Simulation summary

| Crystal | Method | Remark | Result |
|---|---|---|---|
| orthorhombic Zn$_{2}$SnO$_{4}$(001) [spinel (100)] grown on cubic SnF$_{3}$(100) | r2SCAN+rVV10 with HSE06 band edges | - | valence-band edge of Zn$_{2}$SnO$_{4}$ above that of SnF$_{3}$ 0.83 eV; conduction-band edge of Zn$_{2}$SnO$_{4}$ above that of SnF$_{3}$ -0.32 eV |
| R-3m SnSb2Te4(0001) on Fm-3m K2O(111) | r2SCAN+rVV10 with HSE06 band edges | - | valence-band edge of SnSb$_{2}$Te$_{4}$ above that of K$_{2}$O 0.45 eV; conduction-band edge of SnSb$_{2}$Te$_{4}$ above that of K$_{2}$O -2.55 eV |
| tetragonal LaOF(001) grown on t-HfO$_{2}$(001) | r2SCAN+rVV10 with HSE06 band edges | - | valence-band edge of LaOF above that of HfO$_{2}$ 0.69 eV; conduction-band edge of LaOF above that of HfO$_{2}$ 0.77 eV |
| cubic SrTiO$_{3}$(110) grown on rhombohedral AlF$_{3}$(10$\bar{1}$4) | r2SCAN+rVV10 with HSE06 band edges | - | valence-band edge of SrTiO$_{3}$ above that of AlF$_{3}$ 3.36 eV; conduction-band edge of SrTiO$_{3}$ above that of AlF$_{3}$ -4.05 eV |
| 6H SiC(0001)B grown on hexagonal MoTe$_{2}$(0001) | r2SCAN+rVV10 with HSE06 band edges | - | valence-band edge of SiC above that of MoTe$_{2}$ -0.08 eV; conduction-band edge of SiC above that of MoTe$_{2}$ 1.62 eV |
| F-43m AlAs(110) on I-42d ZnSnP2(110), fit 4 | r2SCAN+rVV10 with HSE06 band edges | this method missed its lab check | valence-band edge of AlAs above that of ZnSnP$_{2}$ -0.21 eV; conduction-band edge of AlAs above that of ZnSnP$_{2}$ 0.05 eV |
| I-42d CdSnP2(110) on F-43m NdPdBi(110) | r2SCAN+rVV10 with HSE06 band edges | 4f levels left out | valence-band edge of CdSnP$_{2}$ above that of NdPdBi -1.01 eV; conduction-band edge of CdSnP$_{2}$ above that of NdPdBi -0.02 eV |
| cubic PbS(100) grown on hexagonal CuAlO$_{2}$(10$\bar{1}$0) | r2SCAN+rVV10 with HSE06 band edges | - | valence-band edge of PbS above that of CuAlO$_{2}$ 2.03 eV |
| cubic AlAs(110) grown on orthorhombic Sb$_{2}$S$_{3}$(100) | r2SCAN+rVV10 with HSE06 band edges | - | valence-band edge of AlAs above that of Sb$_{2}$S$_{3}$ 0.89 eV; conduction-band edge of AlAs above that of Sb$_{2}$S$_{3}$ 1.09 eV |
| C2/m Lu2Si2O7(110) on Fd-3m Si(111) | r2SCAN+rVV10 with HSE06 band edges | - | valence-band edge of Lu$_{2}$Si$_{2}$O$_{7}$ above that of Si -4.53 eV; conduction-band edge of Lu$_{2}$Si$_{2}$O$_{7}$ above that of Si 1.08 eV |
| cubic Cs$_{2}$TeCl$_{6}$(100) grown on orthorhombic MgSiN$_{2}$(010) | r2SCAN+rVV10 with HSE06 band edges | - | valence-band edge of Cs$_{2}$TeCl$_{6}$ above that of MgSiN$_{2}$ -0.27 eV; conduction-band edge of Cs$_{2}$TeCl$_{6}$ above that of MgSiN$_{2}$ -2.67 eV |
| cubic CdTe(110) grown on trigonal Pr$_{2}$O$_{2}$S(01$\bar{1}$1) | r2SCAN+rVV10 with HSE06 band edges | 4f levels left out | valence-band edge of CdTe above that of Pr$_{2}$O$_{2}$S 1.22 eV; conduction-band edge of CdTe above that of Pr$_{2}$O$_{2}$S -1.36 eV |